Calculations on the reaction [C5H4N]* + HfCp2Me2 → Me* + [C5H4N]Hf(C5H5)2Me* (HfCp2Me2 = bis(cyclopentadienyl)dimethylhafnium) at a full inhibitor layer of pyridine (bound by pyridine → C5H4N* + ½ H2; 4.7 per nm²) on clean (111) surface of copper (1.48 nm² slab cell, gas phase at 10 Pa) with transition-state theory on optB88-vdW//r²SCAN+rVV10 (remark: not checked against measurements; from a constrained structure, not a true saddle; the final products' energy is unknown; with estimated vibrations) yield a log10 of the net rate per site in s⁻¹ at 150 °C, ignoring competing reactions of -55.9, a log10 of the net rate per site in s⁻¹ at 250 °C, ignoring competing reactions of -45.6 and a log10 of the net rate per site in s⁻¹ at 350 °C, ignoring competing reactions of -38.5.
Calculations on the reaction Ru(tmm)(CO)3 → Ru(tmm)(CO)2* + CO* (Ru(tmm)(CO)3 = tricarbonyl(trimethylenemethane)ruthenium) at a full inhibitor layer of 1,3-dimethylimidazol-2-ylidene (bound by IMe → C5H7N2* + ½ H2; 3.4 per nm²) on clean TiN(100) (1.78 nm² surface unit cell) with r²SCAN+rVV10 (remark: not checked against measurements; an unconfirmed saddle; its electronic state is in doubt) yield a transition-state level, with the zero of energy at the separated reactants of 0.36 eV, a surface reaction barrier starting from the adsorbed state of 1.09 eV and a ΔE‡ shift of the TS level by the inhibitor (inhibited − uninhibited, best site on each) of 1.13 eV.
Calculations on H2 adsorbed on a full inhibitor layer of butyltrihydroxysilane (bound by Si(nBu)(OH)3 → SiC4H11O3* + ½ H2; 5.1 per nm²) on clean (0001) surface of ruthenium (1.57 nm² surface unit cell) with r²SCAN+rVV10 (remark: this method missed its lab check on layers' densities and losses) yield a ΔE_ads for the molecularly adsorbed state (negative = stable) of -0.30 eV.
Calculations on the reaction O-H* + RuCpEt(CO)2 → O-RuEt(CO)2* + CpH (RuCpEt(CO)2 = dicarbonyl(cyclopentadienyl)(ethyl)ruthenium) at a full inhibitor layer of acetic acid (bound by AcOH + OH* → C2H3O2* + H2O; 3.4 per nm²), less one molecule per cell, on amorphous SiO2 with 4.1 OH/nm² (1.45 nm² slab cell, gas phase at 10 Pa) with transition-state theory on HSE06-D3(BJ)//r²SCAN+rVV10 (remark: not checked against measurements; one patch of a glass that a learned potential made; the slab has a lower form; with estimated vibrations) yield a log10 of the net rate per site in s⁻¹ at 150 °C, ignoring competing reactions of -11.4, a log10 of the net rate per site in s⁻¹ at 250 °C, ignoring competing reactions of -9.5 and a log10 of the net rate per site in s⁻¹ at 350 °C, ignoring competing reactions of -8.2.
Calculations on the reaction O-H* + HfCp(NMe2)3 → O-Hf(C5H5)(NMe2)2* + HNMe2 (HfCp(NMe2)3 = (cyclopentadienyl)tris(dimethylamido)hafnium) at a full inhibitor layer of 1-hexyne (bound by BuCCH + OH* → C6H9* + H2O; 5.0 per nm²) on amorphous HfO2 with 6.7 OH/nm² (1.19 nm² surface unit cell) with rev-vdW-DF2//r²SCAN+rVV10 (remark: not checked against measurements; from a constrained structure, not a true saddle; one patch of a glass that a learned potential made) yield a transition-state level, with the zero of energy at the separated reactants of 7.37 eV, a surface reaction barrier starting from the adsorbed state of 8.12 eV and a ΔE‡ shift of the TS level by the inhibitor (inhibited − uninhibited, best site on each) of 8.77 eV.
Calculations on the reaction O-H* + HfCpCl3 → O-HfCl3* + CpH (HfCpCl3 = trichloro(cyclopentadienyl)hafnium) on model Ru native oxide: disordered RuO2 overlayer on Ru(0001), 3.8 OH per nm² (1.57 nm² surface unit cell) with optB88-vdW//r²SCAN+rVV10 (remark: r2SCAN+rVV10 missed its lab check on barriers; a structure isn't fully relaxed; includes a change of the surface's moments; its electronic state is in doubt; one patch of a glass that a learned potential made) yield a surface reaction barrier starting from the adsorbed state of 1.02 eV.
Calculations on the reaction Si-H* + Ru(dmpd)2 → Si-Ru(dmpd)* + Hdmpd (with further changes of bonds; Ru(dmpd)2 = bis(2,4-dimethylpentadienyl)ruthenium) on Si(100)-(2×1), with one H on each dimer atom (1.18 nm² cell, gas at 10 Pa) with transition-state theory on r²SCAN+rVV10 (remark: this method missed its lab check on sticking probabilities; a lower path may exist; crowded by its periodic images; other bonds change too; the saddle may be that of another motion) yield a log10 of the net rate per site in s⁻¹ at 150 °C, ignoring competing reactions of -9.5, a log10 of the net rate per site in s⁻¹ at 250 °C, ignoring competing reactions of -7.8, a log10 of the net rate per site in s⁻¹ at 350 °C, ignoring competing reactions of -6.6 and a log10 of the net rate per site in s⁻¹ at 450 °C, ignoring competing reactions of -5.7.
Calculations on the reaction Hf(NMe2)4 → C8H23HfN4* + H* (by C-H scission; Hf(NMe2)4 = tetrakis(dimethylamido)hafnium) at a full inhibitor layer of octylphosphonic acid (bound by OctPO3H2 → PC8H18O3* + ½ H2; 5.4 per nm²) on clean (110) surface of tungsten (1.48 nm² slab cell, gas phase at 10 Pa) with transition-state theory on r²SCAN+rVV10 (remark: not checked against measurements; a surface atom is drawn up, over an unknown barrier; from a constrained structure, not a true saddle; its electronic state is in doubt; with estimated vibrations) yield a log10 of the pre-exponential factor for the reaction from the adsorbed state in s⁻¹ at 250 °C of 8.5 and a log10 of the forward rate constant from the adsorbed state (s⁻¹) at 250 °C of -116.0.
Calculations on H2 adsorbed on amorphous Al2O3 with 7.2 OH per nm² after the reaction O-H* + CoCp2 → O-Co(C5H5)* + CpH (1.11 nm² surface unit cell) with r²SCAN+rVV10 (remark: includes a rearrangement of the surface; one patch of a glass that a learned potential made; the precursor's own reaction is doubtful; the slab has a lower form) yield a d(H_ads–Co_surf), shortest of 1.59 Å, a maximum H–H bond elongation in the adsorbed molecule relative to the free molecule of 16 % and a Bader net charge of the adsorbate of -0.01 e.
Calculations on tricarbonyl(trimethylenemethane)ruthenium adsorbed on a full inhibitor layer of 1,2-ethanedithiol (bound by ethanedithiol + NH2* → C2H5S2* + NH3; 3.4 per nm²) on amorphous Si3N4 with 4.3 NH2 and 4.3 NH per nm² (1.16 nm² cell) with transition-state theory on r²SCAN+rVV10 (remark: not checked against measurements; one patch of a glass that a learned potential made; the reference layer relaxed to a lower form; the slab has a lower form; with estimated vibrations) yield a log10[k_des,mol (s⁻¹)] at 150 °C of 12.6.
Calculations on the reaction MoOCl3* + H2 → MoHCl3(OH)* on amorphous WO3 slab with 4.1 OH per nm², standing in for the native oxide on W, on which O-H* + MoOCl4 → O-MoOCl3* + HCl has taken place (1.46 nm² surface unit cell) with rev-vdW-DF2//r²SCAN+rVV10 (remark: not checked against measurements; one patch of a glass that a learned potential made; the precursor's own reaction is doubtful) yield a transition-state level, with the zero of energy at the separated reactants of 1.99 eV and an energy of the adsorbed products relative to the separated reactants of 0.68 eV.
With r²SCAN+rVV10, we obtain for MoCl5 adsorbed on Si0.5Ge0.5(100), with OH on each dimer's Si and H on its Ge, on alternate sides of the row (1.22 nm² cell) (remark: one random arrangement of the alloy) a shift in the slab cell's dipole moment caused by adsorption (positive end towards vacuum counted as positive) of -1.18 e Å, a zero-point vibrational energy correction to E_ads of 0.02 eV and a harmonic ΔS of adsorption at 250 °C and 1 bar of -180 J/(mol K).
Calculations on MoO2Cl2 adsorbed on a full inhibitor layer of pyridine (bound by pyridine → C5H4N* + H*; 2.0 per nm²), less one molecule per cell, on amorphous MoO3 with 4.1 OH/nm² (model of the native oxide on Mo) (1.46 nm² surface unit cell) with rev-vdW-DF2//r²SCAN+rVV10 (remark: not checked against measurements; a better pose may have been missed; its electronic state is in doubt; one patch of a glass that a learned potential made) yield a ΔE_ads for the molecularly adsorbed state (negative = stable) of -1.00 eV.
With transition-state theory on optB88-vdW//r²SCAN+rVV10, we obtain for the reaction C4H12NSi* → CH3* + C3H9NSi* at a full inhibitor layer of bis(dimethylamino)dimethylsilane (bound by SiMe2(NMe2)2 → SiC4H12N* + C2H6N*; 1.3 per nm²) on bare cubic TaN(100), distorted (1.54 nm² cell) (remark: r2SCAN+rVV10 missed its lab check on layers' densities and losses; a structure isn't fully relaxed; faster ways of decomposing weren't searched; its electronic state is in doubt; the ideal slab's distortion is peculiar to this cell; the product can fall back, so it assumes a further step that takes 1 s; the products may lie far above their lowest places; with estimated vibrations) a log10 of the net rate per site in s⁻¹ at 150 °C, ignoring competing reactions of -5.5, a log10 of the net rate per site in s⁻¹ at 250 °C, ignoring competing reactions of -4.4, a log10 of the net rate per site in s⁻¹ at 350 °C, ignoring competing reactions of -3.8 and a log10 of the net rate per site in s⁻¹ at 450 °C, ignoring competing reactions of -3.4.